a-InGaZnO<sub>4</sub> (low density, 5.24 g/cc), In atom (neighbours O at 2.02, 2.09, 2.12, 2.19 and 2.21 Å; nearest metal In at 3.17 Å; 4.44 Å from the defect) at an O vacancy holding one H (charge 0; as H on metal; the missing O was bonded to 1 In and 2 Zn; nearest metals Zn at 1.6 Å, Zn at 2.0 Å, In at 2.1 Å, Zn at 3.8 Å and In at 4.0 Å) by HSE06 on r2SCAN geometries (remark: a learned potential made the glass; it may ionize in a larger cell; this form is never the stable one in HSE06) => N<sub>s</sub>↑ − N<sub>s</sub>↓ in the atom's PAW sphere 0.004 electrons, atomic p spin population (PAW sphere) 0.000 electrons, d-orbital spin population in the atom's PAW sphere 0.001 electrons